Calculated properties

Calculations on Sr4MnTi3O12 (Im-3m) with r²SCAN+U yield an elastic constant C11 of 352 GPa, an elastic constant C12 of 107 GPa and an elastic constant C44 of 126 GPa. With r²SCAN+rVV10, we obtain for orthorhombic La3Se2S (Immm) an elastic constant C44 of 19.2 GPa, an elastic constant C55 of 86.1 GPa and an elastic constant C66 of 18.6 GPa. Calculations on orthorhombic YMg2Pt2 (Cmc2_1) with r²SCAN yield an yttrium electric field gradient (Vzz) of 8.18 ×10²¹ V/m² and an asymmetry parameter of the electric field gradient at Y of 0.17. Calculations on orthorhombic LaAg3Al2 (Cmcm) with r²SCAN yield a small-sphere absorption in water over the 400–700 nm range of 17 μm²/μm³ and a small-sphere absorption in water over the 700–1350 nm range of 5.5 μm²/μm³. Calculations on monoclinic C4H14Cl4HgN2 (P2_1/c) with r²SCAN+rVV10 yield an in-plane me* of 0.87 mₑ, an electron density-of-states effective mass of 1.1 mₑ, an effective conduction band density of states (300 K) of 2.9e+19 per cm³, a ΔE to next CB of 1.64 eV, an effective hole mass of 1.8 mₑ and an in-plane hole mass of 1.4 mₑ. With r²SCAN+rVV10, we obtain for rhombohedral Sr3LaY3Te8 (R-3m) a real part ε1 of the complex permittivity for 633 nm light of 6.0 and an Im(ε) at 633 nm of 1.0. Calculations on Hf2TiNi3PdAs4 (Pm) with r²SCAN yield a density of states at the Fermi energy of 0.13 per eV per atom. With r²SCAN, we obtain for Ir7Pt (Fm-3m) a Bader volume averaged over Ir sites of 14.3 Å³ and a Bader volume averaged over Pt sites of 14.4 Å³. With r²SCAN, we obtain for monoclinic Fe2RuPt8 (C2/m) a plasma energy of 3.89 eV, a √⟨v_F²⟩ of 3.28 ×10⁵ m/s, a ρ·λ of 13.1 ×10⁻¹⁶ Ω m², a minimum plasma frequency of 3.29 eV, a ħω_p (max) of 4.46 eV and a ρ0λ along the best axis of 9.62 ×10⁻¹⁶ Ω m². With r²SCAN+U, we obtain for monoclinic Li3Ni(PO4)2 (C2/m) a nickel electric field gradient (Vzz) of -0.98 ×10²¹ V/m², an asymmetry parameter of the electric field gradient at Ni of 0.96, a modulus of the nickel nuclear quadrupole coupling e²Qq/h of 3.84 MHz, a frequency of the uppermost Ni NQR line of 2.19 MHz, a phosphorus electric field gradient (Vzz) of -1.53 ×10²¹ V/m² and an asymmetry parameter of the electric field gradient at P of 0.10. Calculations on tetragonal SrFeF4 (I4/mcm) with HSE06 yield a calculated Eg of 4.38 eV. Calculations on Y3Mg2Zn (P4/mmm) with r²SCAN yield a real part ε1 of the complex permittivity for 633 nm light of -2.4 and an Im(ε) at 633 nm of 17. With r²SCAN, we obtain for orthorhombic Sc6Rh5Ag (Immm) a modulus of rigidity (G) of 40.7 GPa, a Young's modulus E of 111 GPa, a Poisson's ratio of 0.36, a density of 7.24 g/cm3, an inverse volume compressibility of 137 GPa and a universal anisotropy factor AU of 0.94. With r²SCAN, we obtain for orthorhombic Ti2Zn3In3 (Pmmm) (remark: metallic, and in good metals electrons carry most of the heat) a ratio of bulk modulus to shear modulus of 1.65, a longitudinal wave speed cL of 4.87 km s⁻¹, a S-wave velocity VS of 2.82 km s⁻¹, an average acoustic velocity of 3.13 km s⁻¹, a θ_Debye of 359 K and a minimum phonon thermal conductivity of 0.87 W/mK. Calculations on monoclinic CaReO4I (C2/m) with r²SCAN + spin-orbit coupling yield a valence-band spin splitting of 0.00 meV, a linear-in-k valence-band spin-splitting parameter of 0.00 eV Å, a CB spin splitting of 0.00 meV and a spin-splitting coefficient αCB of 0.00 eV Å. Calculations on monoclinic KAc2TaO6 (C2/m) with r²SCAN shifted to the HSE06 gap yield a static refractive index n(0) of 1.90, an ε∞ of 3.61, a real refractive index (589 nm) of 1.93, a static electronic birefringence of 0.019, a refractive-index anisotropy at 589 nm of 0.021 and a reciprocal dispersive power of 43. With r²SCAN, we obtain for orthorhombic TmAlGe (Cmcm) a bulk elastic modulus of 92 GPa. With r²SCAN, we obtain for cubic Ba2MgPtO6 (Fm-3m) a bulk elastic modulus of 132 GPa. With r²SCAN+U, we obtain for LiMn(CO3)2 (P-1) an electron density-of-states effective mass of 12 mₑ, an effective conduction band density of states (300 K) of 1.1e+21 per cm³, an energy offset of the next same-spin conduction band of 1.99 eV, an effective hole mass of 11 mₑ, a density of states effective mass of holes of 15 mₑ and an effective valence band density of states (300 K) of 1.5e+21 per cm³. Calculations on CeCuMgS3 (P21/m) with r²SCAN yield a Bader volume averaged over Ce sites of 19.9 Å³, a Bader volume averaged over Cu sites of 11.9 Å³, a Bader volume averaged over Mg sites of 5.7 Å³ and a Bader volume averaged over S sites of 27.3 Å³. With HSE06, we obtain for monoclinic iron oxyfluoride (P2_1/c) a calculated Eg of 3.90 eV. Calculations on Fe3Co3Ga2 (Pmmm) with r²SCAN yield a colour parameter L* of 79, an a* of 0.00, a b* value of 4 and a chroma C* of 4. Calculations on hexagonal BaMn3Ge2 (P6_3/mmc) with r²SCAN yield a Bader volume averaged over Ba sites of 29.0 Å³, a Bader volume averaged over Mn sites of 15.1 Å³ and a Bader volume averaged over Ge sites of 27.2 Å³. Calculations on monoclinic Ba4PI2Br (P2/m) with r²SCAN+rVV10 yield an imaginary dielectric function ε2 (interband only) at 0.5 eV of 18, an imaginary dielectric function ε2 (interband only) at 0.75 eV of 8.8, an imaginary dielectric function ε2 (interband only) at 1 eV of 3.1, an imaginary dielectric function ε2 (interband only) at 1.25 eV of 1.7, an imaginary dielectric function ε2 (interband only) at 1.5 eV of 1.1 and an imaginary dielectric function ε2 (interband only) at 2 eV of 0.60. Calculations on monoclinic Na2AcNpO6 (P2_1/c) with r²SCAN yield an avg. Bader charge (Na) of 0.88 e, an avg. Bader charge (Ac) of 2.32 e, an avg. Bader charge (Np) of 2.92 e and an avg. Bader charge (O) of -1.17 e. With r²SCAN+rVV10, we obtain for monoclinic Ni2Te3Se (C2/m) a reflectance at 450 nm of 57 %, a reflectance at 550 nm of 69 %, a reflectance at 633 nm of 67 % and a reflectance at 650 nm of 67 %. With r²SCAN+rVV10, we obtain for trigonal TlNdMgCl6 (P-31c) a valence-band separation Ev1 − Ev2 of 0.43 eV. With r²SCAN+rVV10, we obtain for monoclinic Rb2Hg3Sn2S8 (P2_1/c) a shortest Hg–S distance of 2.35 angstrom, a shortest Sn–S distance of 2.35 angstrom and a shortest Rb–S distance of 3.29 angstrom. Calculations on monoclinic Na3La2PaS6 (C2/m) with r²SCAN yield a mean atomic volume of 24.8 Å3/atom. With r²SCAN, we obtain for cubic HfCoIrIn (F-43m) a formation enthalpy of -0.57 eV per atom. With r²SCAN, we obtain for LaMg15 (P-6m2) a mean atomic volume of 24.1 Å3/atom. Calculations on monoclinic Y2Fe2Al2C (C2/m) with r²SCAN yield an avg. Bader charge (Y) of 1.65 e, an avg. Bader charge (Fe) of -0.59 e, an avg. Bader charge (Al) of -0.20 e and an avg. Bader charge (C) of -1.73 e.